According to HSE06, the (110) surface of ordered Ga$_{0.5}$In$_{0.5}$As in Pmc2$_1$, No. 26 (10.7 Å film) has a mean distance to the nearest neighbour of 2.479 Å, a distance between the film's outermost nuclei of 8.920 Å and a shortest distance between two atoms of 2.369 Å.
At the HSE06 level, the (11-20) surface of MgSnCoF6 in P312 (10.6 Å film) shows a mean distance to the nearest neighbour of 2.006 Å, a distance between the film's outermost nuclei of 9.845 Å and a shortest distance between two atoms of 1.918 Å.
According to HSE06, the (11-20) surface of YGaSe2 in R-3m (8.1 Å film) has a mean distance to the nearest neighbour of 2.785 Å, a distance between the film's outermost nuclei of 6.226 Å and a shortest distance between two atoms of 2.707 Å.
At the PBEsol level, the (110) surface of CoPt3Cu2 in Pmm2 (8.7 Å film) shows a mean distance to the nearest neighbour of 2.541 Å, a distance between the film's outermost nuclei of 6.641 Å and a shortest distance between two atoms of 2.423 Å.
At the PBEsol level, the (110) surface of ZrNb$_4$Mn$_5$ in P4/mmm, No. 123 (8.6 Å film) shows a mean distance to the nearest neighbour of 2.564 Å, a distance between the film's outermost nuclei of 6.929 Å and a shortest distance between two atoms of 2.493 Å.
At the r2SCAN level, the (101) surface of CsCuF3 in P4/mbm (11.7 Å film) shows a mean distance to the nearest neighbour of 2.099 Å, a distance between the film's outermost nuclei of 11.47 Å and a shortest distance between two atoms of 1.791 Å.
At the r2SCAN level, the (100) surface of HfAuN in Pmmn, No. 59 (9.2 Å film) shows a mean distance to the nearest neighbour of 2.288 Å, a distance between the film's outermost nuclei of 7.486 Å and a shortest distance between two atoms of 2.004 Å.
At the r2SCAN level, the (311) surface of Ag$_3$Te in Pm$\bar{3}$m, No. 221 (7.7 Å film) shows a mean distance to the nearest neighbour of 2.705 Å, a distance between the film's outermost nuclei of 8.425 Å and a shortest distance between two atoms of 2.629 Å.
At the r2SCAN level, the (001) surface of KInS in Cmcm, No. 63 (6.0 Å film) shows a mean distance to the nearest neighbour of 2.768 Å, a distance between the film's outermost nuclei of 3.259 Å and a shortest distance between two atoms of 2.594 Å.
At the r2SCAN level, the (110) surface of RuCo$_4$Ni in Amm2, No. 38 (6.4 Å film) shows a mean distance to the nearest neighbour of 2.366 Å, a distance between the film's outermost nuclei of 5.402 Å and a shortest distance between two atoms of 2.312 Å.
At the r2SCAN level, the (100) surface of In2GaAs2Sb in I-4m2 (8.6 Å film) shows a mean distance to the nearest neighbour of 2.582 Å, a distance between the film's outermost nuclei of 7.185 Å and a shortest distance between two atoms of 2.436 Å.
At the r2SCAN level, the (110) surface of Ru$_2$AgCu$_3$ in Amm2, No. 38 (4.4 Å film) shows a mean distance to the nearest neighbour of 2.391 Å, a distance between the film's outermost nuclei of 3.059 Å and a shortest distance between two atoms of 2.201 Å.
At the r2SCAN level, the (101) surface of BaLa$_2$O$_2$ in I4/mmm, No. 139 (12.2 Å film) shows a mean distance to the nearest neighbour of 2.678 Å, a distance between the film's outermost nuclei of 10.50 Å and a shortest distance between two atoms of 2.276 Å.
At the HSE06 level, the (010) surface of SnS in P2$_1$2$_1$2$_1$, No. 19 (8.9 Å film) shows a mean distance to the nearest neighbour of 2.534 Å, a distance between the film's outermost nuclei of 7.208 Å and a shortest distance between two atoms of 2.422 Å.
According to HSE06+D3, a sheet of Pt3PdS8 in R-3m (1 layer) has a mean distance to the nearest neighbour of 2.369 Å, a height between the outermost atoms of 2.467 Å and a lattice constant a of 7.010 Å.
At the r2SCAN level, the (100) surface of BaMgGaSn$_2$ in I$\bar{4}$m2, No. 119 (9.4 Å film) shows a mean distance to the nearest neighbour of 2.966 Å, a distance between the film's outermost nuclei of 7.491 Å and a shortest distance between two atoms of 2.798 Å.
According to HSE06, the (010) surface of Ag$_2$HgGeS$_3$Te in Cm, No. 8 (12.0 Å film) has a mean distance to the nearest neighbour of 2.385 Å, a distance between the film's outermost nuclei of 11.82 Å and a shortest distance between two atoms of 2.159 Å.
According to r2SCAN, the (11$\bar{2}$0) surface of Ti$_4$SiC$_2$Sb in P$\bar{6}$m2, No. 187 (4.7 Å film) has a mean distance to the nearest neighbour of 2.180 Å, a distance between the film's outermost nuclei of 4.163 Å and a shortest distance between two atoms of 1.981 Å.
According to r2SCAN, the (11-20) surface of Hf2VCN2 in P3m1 (6.3 Å film) has a mean distance to the nearest neighbour of 2.046 Å, a distance between the film's outermost nuclei of 4.731 Å and a shortest distance between two atoms of 1.904 Å.
At the r2SCAN level, the (001) surface of Mo$_2$As$_3$ in P2$_1$/m, No. 11 (8.6 Å film) shows a mean distance to the nearest neighbour of 2.472 Å, a distance between the film's outermost nuclei of 8.068 Å and a shortest distance between two atoms of 2.428 Å.
At the PBEsol level, a (001) surface slab of BaRhIn$_2$ (about 8 Å thick, with Mg for the outermost In) shows a mean distance to the nearest neighbour of 2.779 Å, a height between the outermost atoms of 6.876 Å and a distance from a replaced site to the nearest atom of the rest of the film of 2.702 Å.
At the PBEsol level, the (11$\bar{2}$0) surface of PdNi$_3$ in R$\bar{3}$m, No. 166 (3.9 Å film) shows a mean distance to the nearest neighbour of 2.366 Å, a distance between the film's outermost nuclei of 2.755 Å and a shortest distance between two atoms of 2.216 Å.
At the r2SCAN level, the (010) surface of HfZr$_2$N in Immm, No. 71 (8.8 Å film) shows a mean distance to the nearest neighbour of 2.207 Å, a distance between the film's outermost nuclei of 6.880 Å and a shortest distance between two atoms of 2.084 Å.
At the PBEsol level, the (100) surface of KGdTe4 in P4/nbm (6.7 Å film) shows a mean distance to the nearest neighbour of 2.964 Å, a distance between the film's outermost nuclei of 5.564 Å and a shortest distance between two atoms of 2.788 Å.
According to PBEsol, the (010) surface of CrFe2Rh3 in Cmmm (16.8 Å film) (remark: doubtful) has a mean distance to the nearest neighbour of 2.550 Å, a distance between the film's outermost nuclei of 14.99 Å and a shortest distance between two atoms of 2.515 Å.
According to r2SCAN, the (101) surface of BaY4In5 in P4/mmm (11.1 Å film) has a mean distance to the nearest neighbour of 3.213 Å, a distance between the film's outermost nuclei of 10.16 Å and a shortest distance between two atoms of 3.091 Å.
At the r2SCAN level, the (100) surface of Pd$_2$AsTe in P2$_1$/c, No. 14 (8.1 Å film) shows a mean distance to the nearest neighbour of 2.517 Å, a distance between the film's outermost nuclei of 6.151 Å and a shortest distance between two atoms of 2.452 Å.
At the PBEsol level, the (001) surface of AgF$_3$ in Pnma, No. 62 (8.4 Å film) shows a mean distance to the nearest neighbour of 1.940 Å, a distance between the film's outermost nuclei of 8.064 Å and a shortest distance between two atoms of 1.871 Å.
At the r2SCAN level, the (010) surface of PtSbSe in Pmn2$_1$, No. 31 (20.7 Å film) shows a mean distance to the nearest neighbour of 2.574 Å, a distance between the film's outermost nuclei of 20.23 Å and a shortest distance between two atoms of 2.419 Å.
At the HSE06 level, the (11-20) surface of SnGe4Se2Te3 in R3m (4.1 Å film) shows a mean distance to the nearest neighbour of 2.681 Å, a distance between the film's outermost nuclei of 2.139 Å and a shortest distance between two atoms of 2.522 Å.
At the HSE06+D3 level, a 2D sheet of ordered In$_{0.5}$Al$_{0.5}$Cl$_3$ in C2, No. 5 (3 layers) shows a mean distance to the nearest neighbour of 2.354 Å, a height between the outermost atoms of 14.95 Å and a mean spacing of the layers of 6.101 Å.
At the r2SCAN level, the (110) surface of beta-cristobalite-type GeO$_2$ in I$\bar{4}$2d, No. 122 (7.2 Å film) shows a mean distance to the nearest neighbour of 1.708 Å, a distance between the film's outermost nuclei of 6.741 Å and a shortest distance between two atoms of 1.628 Å.